DFT results

AB-type thermal ALD of Rh on the Rh(111) surface with A = RhCl3 and B = AlH3(N(CH3)3), doses: 10 Pa for 2 s then 100 Pa for 10 s, with 5 s purges by a mean-field microkinetic model on rev-vdW-DF2 (worse than guessing on published processes) (remark: this model missed its lab check; some by-products' volatility is assumed; saturation is unsure, as dense layers rebuild the surface; by-products leave only because the model's crowding weakens their binding; the cycles deposit an excess of the co-reactant's metal, off the film's composition, with solid RhAl favoured; the co-reactant alone keeps depositing its own metal; the outcome rests on a by-product's vapour pressure, which is very unsure; growth may be false, as a reactant would probably just condense) => net Rh growth per cycle (200 °C) 2.1 atoms/nm²
non-crystalline In-Ga oxide of metal composition In:Ga = 1:1, O atom (of those within 4 Å) whose 1s level changes most at an O vacancy (charge +2) by r2SCAN with half a core hole (remark: such values missed their lab check; a learned potential made the glass; some sites include a lasting rearrangement of the glass) => centroid of the O K-edge absorption (over 528 to 548 eV, with 1 eV broadening, calibrated to ZnO's measured peak, mean over 16 sites) 538.80 eV, centroid of the O K-edge absorption (over 528 to 548 eV, with 1 eV broadening, calibrated to ZnO's measured peak, lowest of 16 sites) 538.15 eV, centroid of the O K-edge absorption (over 528 to 548 eV, with 1 eV broadening, calibrated to ZnO's measured peak, highest of 16 sites) 539.51 eV, scatter (1σ) of the centroid of the O K-edge absorption (over 16 sites) 0.38 eV, centroid of the O K-edge absorption (over 528 to 548 eV, with 1 eV broadening, calibrated to ZnO's measured peak, mean over the 4 sites where it's bonded to 2 In and 1 Ga) 538.62 eV, centroid of the O K-edge absorption (over 528 to 548 eV, with 1 eV broadening, calibrated to ZnO's measured peak, mean over the 6 sites where it's bonded to 1 In and 2 Ga) 539.18 eV
beta-Ga2O3 (space group C2/m), In–H complex (In_Ga–H_i), charge +1, at a 6-fold site of Ga, C1 symmetry, local vibrational mode: the highest of 3, mainly a stretch of O-H by DFT-r2SCAN (remark: rough, as the stretch pulls hard on its neighbours) => harmonic wavenumber 3127 cm-1, harmonic wavenumber (80-site cell, one k-point) 3114 cm-1, harmonic wavenumber (D in place of the defect's H) 2280 cm-1, harmonic wavenumber (¹⁸O in place of ¹⁶O at an O 1.00 Å from the defect's H) 3117 cm-1
non-crystalline In-Ga oxide of metal composition In:Ga = 1:2, O atom (bonded to 3 Ga; 3.52 Å from the defect) at an O vacancy holding two H (charge +2; as one H on metal and a hydroxyl; the missing O was bonded to 4 Ga; nearest metals Ga at 1.8 Å, Ga at 2.0 Å, Ga at 2.2 Å, Ga at 2.2 Å and Ga at 3.3 Å) by DFT-r2SCAN (remark: not checked against measurements; a learned potential made the glass; without the cell's charged background, about 0.2 eV higher per unit of positive charge; with the core hole its sign may differ) => initial-state O 1s binding-energy shift (relative to its element's mean in the defect-free film) 0.95 eV, initial-state O 1s binding-energy shift (relative to the same atom without the defect) 0.79 eV
In-Ga-Zn oxide (amorphous, 1:4:1 metal atomic ratio), O atom (bonded to 3 Ga at 1.83 to 2.16 Å), pristine, quenched model 1 by r2SCAN with semicore states (remark: such values missed their lab check; a learned potential made the glass) => quadrupole coupling C_Q of ¹⁷O -4.55 MHz
the reaction Al(CH3CH(CH2)CH3)* → Al* + CH3CH(CH2)CH3* on Al/Ir-terminated IrAl(110) by RPBE//rev-vdW-DF2 (remark: a much lower path may exist) => activation barrier from the adsorbed reactant 2.05 eV
wurtzite ZnO (space group P63mc), As on Zn's site, charge +1, no free-carrier scattering, 1e20 defects/cm³, 300 K, relaxation-time approximation by PBEsol (partly with r2SCAN force constants) + T-matrix and Boltzmann transport (remark: the same calculation in r2SCAN missed its lab check on dopants that give free carriers; the defect's scattering is probably a little low; rough, as an atom is too loosely held to be harmonic; rough, as it relaxed to another structure than r2SCAN's; that move may be an artifact of one k-point) => phonon frequency (below which 50% of the heat is carried) 2.9 THz, phonon mean free path (below which 50% of the heat is carried) 20 nm
the third transition state in the aqueous cleavage of the Si-N bond of Si(NHSiH3)2(OH)-NHSiH3 (a cluster model of silicon nitride) by NH2O⁻, 3 further explicit waters, etchant at 1 mol/L, associative path; at this point: Si-N breaks by B3LYP-D4/C-PCM => Si-N distance (bond to the leaving group) 2.297 Å, magnitude of the imaginary frequency 78 cm-1
the gas-phase reaction PdMe2(cod) → PdMe(cod) + Me, cod: 1,5-cyclooctadiene by a collision-limit estimate on ωB97M(2)//PBE0-D3(BJ) (remark: not checked against measurements) => log10 of an upper bound on the high-pressure rate constant in s⁻¹ (200 °C) -8.4, log10 of an upper bound on the high-pressure rate constant in s⁻¹ (300 °C) -3.6, log10 of an upper bound on the high-pressure rate constant in s⁻¹ (400 °C) -0.2
gas-phase EI fragmentation IrF2Cl + e⁻ → [IrF2]⁺ + Cl + 2e⁻ by PBE0-D3(BJ)//ωB97X-D3(BJ) (remark: not checked against measurements) => thermochemical threshold energy at 0 K 13.06 eV
glassy HfSiO4, reaction Hf-O + H2 → Hf-H + H-O of one molecule with one Hf-O bond, at one 2.24 Å bond picked as typical, with the attacked Hf bonded to 6 O, and the leaving O to 1 Si and 2 Hf at angles of 104° and 127° to the bond, in the product by r2SCAN+rVV10 (remark: a learned potential made the glass; other bonds change too; the attacked bond doesn't fully break) => distance from the attacked Hf to the leaving O 2.58 Å, distance from the attacked Hf to the molecule's attacking H 2.03 Å, distance from the molecule's attacking H to the transferred H 2.60 Å, distance from the leaving O to the transferred H 0.98 Å
O-site N dopant in amorphous InGaZnO (In/Ga/Zn = 2/2/1), O site, original bond lengths 1.86 Å (Ga), 2.09 Å (In), 2.23 Å (In), Fermi energy at the CBM, relative to ½N2 and ½O2 by DFT-r2SCAN (remark: a learned potential made the glass; not checked against measurements, and a related check on crystals missed; a single hole may be bound too weakly; one site in one model) => formation energy (charge 0) 4.45 eV
In-Ga-Zn oxide (amorphous, 1:2:1 metal atomic ratio), O atom (bonded to 1 In, 1 Ga and 1 Zn; to 2 In, 1 Ga and 1 Zn without the defect; 3.02 Å from the defect) at an O vacancy (charge +2; the missing O was bonded to 3 Ga; nearest metals Ga at 2.5 Å, Ga at 2.7 Å, Ga at 3.3 Å, Zn at 3.3 Å and Zn at 3.4 Å) by HSE06 on r2SCAN geometries (remark: such values missed their lab check; a learned potential made the glass; includes a lasting rearrangement of the glass; the sign means little, as η is near 1) => quadrupole coupling C_Q of ¹⁷O 4.24 MHz
Si adatom on Ni/Si-terminated fluorite NiSi2(331), most stable bulk-truncated termination by RPBE + transition-state theory with r2SCAN vibrations (remark: the same calculation in r2SCAN missed its lab check on pure metals' adatoms; this ideal face wouldn't be stable in equilibrium) => log10 of the defect's own diffusion coefficient in cm²/s at 300 °C (along [-110]) -8.1
oxidative reaction of H2O2 with the Ge–H bond of Ge(SiH3)3–H (a molecular model of SiGe) in aqueous medium, 3 additional explicit water molecules, 1 M etchant, single-step oxidation by ωB97M-V/SMD//B3LYP-D4 (remark: this method missed its lab check; probably too high, as this functional overestimates saddles with a long O-O bond) => Gibbs energy of the transition state relative to the separated reactants (Ge-O forms, H-O forms, Ge-H breaks, O-O breaks and 4 H transfers, 25 °C) 161.7 kJ/mol
gas-phase reaction Ir(MeCp)(CO)2 + NH3 → Ir(NH2)(CO)2 + MeCpH by PBE0-D3(BJ) => magnitude of the transition state's imaginary frequency 565 cm-1, N-H distance in the transition state (breaking bond) 1.532 Å, Ir-C distance in the transition state (breaking bond) 3.174 Å, C-H distance in the transition state (forming bond) 1.223 Å, Ir-N distance in the transition state (forming bond) 2.061 Å
gaseous CMe2, name: dimethylcarbon by ωB97X-D3(BJ) (remark: a ground state's spin is unsure) => zero-point energy 2.074 eV
isolated system of one neutral yttrium atom and one neutral platinum atom, state: lowest found, energy reference: free atoms by scalar-relativistic LDA (remark: not checked against measurements; lacks spin-orbit coupling, which matters here) => interaction energy (1.8 Å apart) -2.496 eV, interaction energy (2 Å apart) -5.962 eV
interstitial Al in amorphous Zn2SiO4, charge state +3, averaged over the lowest-energy site in each cell by DFT-r2SCAN (remark: this method missed its lab check; a learned potential made the glass) => distance from Al to its nearest atom 1.74 Å
the aqueous half-reaction [Cu(NH2OH)2(H2O)4]²⁺ + e⁻ ⇌ [Cu(NH2OH)2]⁺ + 4 H2O, ligand, in any protonation state: hydroxylamine by r2SCAN-D4/SMD//B3LYP-D4 with 12 explicit outer waters (remark: the method's mean absolute error on like measurements is 0.30 V) => standard reduction potential vs SHE 0.11 V
InGaZnO4 (space group P2/m), Mn on Ga's site, Ga and Zn ordered in rows, charge +1, spin 3/2, about Cs symmetry, nucleus: O with 1 Mn at 1.85 Å, 1 Ga at 1.90 Å and 1 Zn at 2.07 Å, 1.85 Å from the atom with the most spin, mean of 2 alike by r2SCAN on HSE06 geometries => quadrupole coupling eQVzz/h of ¹⁷O 5.62 MHz, net spin on the atom (in its Voronoi cell) 0.058 electrons
non-crystalline In-Ga oxide of metal composition In:Ga = 2:1, In atom (neighbours O at 2.09, 2.13, 2.15 and 2.15 Å; H at 1.83 Å; nearest metal Ga at 3.25 Å; 1.83 Å from the defect) at an O vacancy holding one H (charge +1; as H on metal; the missing O was bonded to 2 In and 1 Ga; nearest metals Ga at 1.9 Å, In at 2.0 Å, In at 2.1 Å, Ga at 3.4 Å and In at 3.6 Å) by r2SCAN ΔSCF (remark: not checked against measurements; a learned potential made the glass; without the cell's charged background, about 0.2 eV higher per unit of positive charge) => core-level In 3d binding-energy shift (relative to its element's mean in the defect-free film) 0.08 eV
germanium-doped Hf0.5Zr0.5O2 in the polar Pca2_1 phase, Ge on 6.25% of cation sites, σ = 0, Hf15Zr15Ge2O64 SQS (one configuration), monodomain, direction 1 = longest axis, direction 3 = +P defined from the fluorite structure by r2SCAN+rVV10 (remark: not checked against measurements) => elastic constant C44 84 GPa, elastic constant C55 69 GPa, elastic constant C66 111 GPa
Ge–Ge bond-breaking reaction of N(CH3)4⁺/OH⁻ with Ge(GeH3)(OH)2-GeH3, a cluster model for germanium, in water, 3 extra explicit H2O, [preassociated etchant] = 1 M, associative mechanism by ωB97M-V/SMD//B3LYP-D4 (remark: this method missed its lab check) => electronic energy of the product complex relative to the separated reactants -61.8 kJ/mol